At the harmonic transition-state theory on rev-vdW-DF2 level, the reaction CH3OH* → CH2OH* + H* on Mo(110) precovered with 2.3 acac per nm² (1.75 nm² cell, acac: acetylacetonate) (remark: this method missed its lab check on clean surfaces' barriers; the layer has a lower arrangement that the search missed; the barrier may be too high, as the path starts above the reactants' lowest state) shows a log₁₀ of the forward rate constant kf (s⁻¹) at 200 °C of 2.5, a log₁₀ of the forward rate constant kf (s⁻¹) at 300 °C of 4.3, a log₁₀ of the forward rate constant kf (s⁻¹) at 400 °C of 5.6 and a log10 of the reverse rate constant in s⁻¹ at 300 °C, per site at unit coverages of 2.1.

According to harmonic transition-state theory on r2SCAN+rVV10//rev-vdW-DF2, ring-opening reaction of cyclo[C(CH₂C)CHCHCHCH]* to adsorbed CHCHCHCHCCH₂C over Ir(100) (remark: the same calculation in rev-vdW-DF2 missed its lab check on barriers) has a log₁₀ of the forward rate constant kf (s⁻¹) at 200 °C of 1.9, a log₁₀ of the forward rate constant kf (s⁻¹) at 300 °C of 3.9, a log₁₀ of the forward rate constant kf (s⁻¹) at 400 °C of 5.2 and a log10 kr (s⁻¹) for the reverse reaction at 300 °C of 4.5.

At the harmonic transition-state theory on optB88-vdW//rev-vdW-DF2 level, N₂O* → NO* + N* on acac-precovered Ru(0001) (2.5 acac/nm²) (1.59 nm² cell, acac: acetylacetonate) (remark: the same calculation in rev-vdW-DF2 missed its lab check on clean surfaces' barriers) shows a log₁₀ of the forward rate constant kf (s⁻¹) at 200 °C of 11.8, a log₁₀ of the forward rate constant kf (s⁻¹) at 300 °C of 11.9, a log₁₀ of the forward rate constant kf (s⁻¹) at 400 °C of 12.1, a log10 of the reverse rate constant in s⁻¹ at 300 °C, per site at unit coverages of -4.3 and a log10 of the reactive sticking probability at 300 °C, assuming no blocking by the layer of 0.0.

At the harmonic transition-state theory on optB88-vdW//rev-vdW-DF2 level, the reaction CH3OH* → CH2OH* + H* on Rh(211) precovered with 5.6 Cl per nm² (1.07 nm² cell) (remark: the same calculation in rev-vdW-DF2 missed its lab check on clean surfaces' barriers; the barrier may be too high, as the path starts above the reactants' lowest state) shows a log₁₀ of the forward rate constant kf (s⁻¹) at 200 °C of 4.6, a log₁₀ of the forward rate constant kf (s⁻¹) at 300 °C of 6.0, a log₁₀ of the forward rate constant kf (s⁻¹) at 400 °C of 7.0 and a log10 of the reverse rate constant in s⁻¹ at 300 °C, per site at unit coverages of 8.6.